Computed values

PBEsol+DMFT run on Sr3Pd6Sn3AsP2 (#42) finished: largest lasting magnetic moment of any d shell in the paramagnetic regime = 0.021 μB, largest instantaneous d-electron local moment = 0.680 μB, mass enhancement factor = 1.012
PBEsol+DMFT run on PdAu2Sn2Sb2 (#12) finished: largest lasting magnetic moment of any d shell in the paramagnetic regime = 0.009 μB, largest instantaneous d-electron local moment = 0.710 μB, mass enhancement factor = 1.003
PBEsol+DMFT run on Cs3MnI5 (#140) finished: largest lasting magnetic moment of any d shell in the paramagnetic regime = 4.846 μB, largest instantaneous d-electron local moment = 4.862 μB
PBEsol+DMFT run on A15 Cr3Ir finished: largest lasting magnetic moment of any d shell in the paramagnetic regime = 0.474 μB, largest instantaneous d-electron local moment = 2.061 μB
PBEsol+DMFT run on MnPt6Zn5 (Cmmm), (010) surface, 12.0 Å film (remark: not the ground state) finished: largest lasting magnetic moment of any d shell in the paramagnetic regime = 3.821 μB, largest instantaneous d-electron local moment = 3.932 μB
PBEsol+DMFT run on ZrFe4Si2 (#136) finished: largest lasting magnetic moment of any d shell in the paramagnetic regime = 0.937 μB, largest instantaneous d-electron local moment = 1.988 μB, mass enhancement factor = 2.272
PBEsol+DMFT run on CuSiO3 (Pmma) (remark: not the ground state) finished: largest lasting magnetic moment of any d shell in the paramagnetic regime = 0.867 μB, largest instantaneous d-electron local moment = 0.942 μB
PBEsol+DMFT run on MnIn2S2Se2 (#5), neutral S vacancy, cell size N_atoms = 35 finished: largest lasting magnetic moment of any d shell in the paramagnetic regime = 4.795 μB, largest instantaneous d-electron local moment = 4.817 μB
PBEsol+DMFT run on BaMn2Bi2 (#139) (remark: not the ground state) finished: largest lasting magnetic moment of any d shell in the paramagnetic regime = 3.934 μB, largest instantaneous d-electron local moment = 4.007 μB
PBEsol+DMFT run on Co2Pd3Ni (#1) finished: largest lasting magnetic moment of any d shell in the paramagnetic regime = 1.689 μB, largest instantaneous d-electron local moment = 1.929 μB, mass enhancement factor = 3.977
PBEsol+DMFT run on SrSiO3 (Pm-3m), Nb substituting for Sr, 1 in 7 finished: largest lasting magnetic moment of any d shell in the paramagnetic regime = 2.857 μB, largest instantaneous d-electron local moment = 2.942 μB
PBEsol+DMFT run on Sc2CoGa (#225), neutral Co vacancy, cell size N_atoms = 32 (remark: not the ground state) finished: largest lasting magnetic moment of any d shell in the paramagnetic regime = 1.420 μB, largest instantaneous d-electron local moment = 1.771 μB
PBEsol+DMFT run on ScFeSi (#189) finished: largest lasting magnetic moment of any d shell in the paramagnetic regime = 0.441 μB, largest instantaneous d-electron local moment = 1.779 μB, mass enhancement factor = 1.630
PBEsol+DMFT run on SrNiSn2Ge (I4mm), neutral Sr vacancy, 25-atom cell finished: largest lasting magnetic moment of any d shell in the paramagnetic regime = 0.031 μB, largest instantaneous d-electron local moment = 0.947 μB
PBEsol+DMFT run on CrMnCoSi (F-43m) finished: largest lasting magnetic moment of any d shell in the paramagnetic regime = 2.336 μB, largest instantaneous d-electron local moment = 2.790 μB
PBEsol+DMFT run on CoNiAs (#216), Co-site Mn, substitution level 1/8 finished: largest lasting magnetic moment of any d shell in the paramagnetic regime = 0.819 μB, largest instantaneous d-electron local moment = 2.254 μB
PBEsol+DMFT run on Ta3Mn (Pm-3n), neutral Ta-on-Mn antisite, 32-atom cell finished: largest lasting magnetic moment of any d shell in the paramagnetic regime = 0.880 μB, largest instantaneous d-electron local moment = 2.249 μB
PBEsol+DMFT run on 4Hb-TaS2 (P63/mmc), Ni substituting for Ta (site 1 of 2), 8.33% Ni finished: largest lasting magnetic moment of any d shell in the paramagnetic regime = 0.980 μB, largest instantaneous d-electron local moment = 1.289 μB
PBEsol+DMFT run on BaEr2NiO5(100) surface (#71), 3.7 Å thick finished: largest lasting magnetic moment of any d shell in the paramagnetic regime = 1.865 μB, largest instantaneous d-electron local moment = 1.909 μB
PBEsol+DMFT run on MnFe3PtNi3(110) surface (#99), 3.7 Å thick finished: largest lasting magnetic moment of any d shell in the paramagnetic regime = 4.010 μB, largest instantaneous d-electron local moment = 4.082 μB
PBEsol+DMFT run on Ba4MnTaO8 (Cmmm), neutral O vacancy (next to 1 Mn and 1 Ta), 28-atom cell finished: largest lasting magnetic moment of any d shell in the paramagnetic regime = 4.771 μB, largest instantaneous d-electron local moment = 4.794 μB
PBEsol+DMFT run on TiAu2 (#139) finished: largest lasting magnetic moment of any d shell in the paramagnetic regime = 0.424 μB, largest instantaneous d-electron local moment = 1.687 μB
PBEsol+DMFT run on wolframite-type NiMoO4 (#13), Mo-site La, substitution level 1/4 (remark: not the ground state) finished: largest lasting magnetic moment of any d shell in the paramagnetic regime = 1.805 μB, largest instantaneous d-electron local moment = 1.867 μB
PBEsol+DMFT run on La2Fe3(10-10) surface (#164), 7.0 Å thick finished: largest lasting magnetic moment of any d shell in the paramagnetic regime = 1.448 μB, largest instantaneous d-electron local moment = 2.198 μB, mass enhancement factor = 2.459
PBEsol+DMFT run on L12 PtNi3 (#221), Pt-site Al, substitution level 1/8 finished: largest lasting magnetic moment of any d shell in the paramagnetic regime = 0.316 μB, largest instantaneous d-electron local moment = 1.055 μB
PBEsol+DMFT run on Ba2LaFeO6 (#225) finished: largest lasting magnetic moment of any d shell in the paramagnetic regime = 2.960 μB, largest instantaneous d-electron local moment = 3.210 μB
PBEsol+DMFT run on CsInVCl6 (P312), (11-20) surface, 9.8 Å film (remark: not the ground state) finished: largest lasting magnetic moment of any d shell in the paramagnetic regime = 2.944 μB, largest instantaneous d-electron local moment = 3.040 μB
PBEsol+DMFT run on VFe3 (#69) finished: largest lasting magnetic moment of any d shell in the paramagnetic regime = 1.144 μB, largest instantaneous d-electron local moment = 2.086 μB, mass enhancement factor = 2.382
PBEsol+DMFT run on Ti2Cr2C3(10-11) surface (#166), 5.1 Å thick finished: largest lasting magnetic moment of any d shell in the paramagnetic regime = 0.800 μB, largest instantaneous d-electron local moment = 2.062 μB, mass enhancement factor = 1.457
PBEsol+DMFT run on Co3NiCu4 (P3m1) finished: largest lasting magnetic moment of any d shell in the paramagnetic regime = 1.057 μB, largest instantaneous d-electron local moment = 1.692 μB
PBEsol+DMFT run on A15 Mo3Ir, Mo-site Ta, 16.7% Ta substitution finished: largest lasting magnetic moment of any d shell in the paramagnetic regime = 0.143 μB, largest instantaneous d-electron local moment = 1.771 μB
PBEsol+DMFT run on CoB (#63) finished: largest lasting magnetic moment of any d shell in the paramagnetic regime = 0.098 μB, largest instantaneous d-electron local moment = 1.411 μB, mass enhancement factor = 1.312